1. bare Cu(111), inhibitor layer of pyrrole (bound by pyrrole → C4H4N* + ½ H2), 1.48 nm² cell, 0.7 molecules per nm²: r²SCAN+rVV10 mean length of the C-Cu bonds to the surface 2.26 Å, mean length of the N-Cu bonds to the surface 2.01 Å, mean Bader charge of a molecule's largest adsorbed fragment -0.44 e, change in the cell's dipole moment from the uninhibited surface (positive if its positive end points outward) 0.33 e Å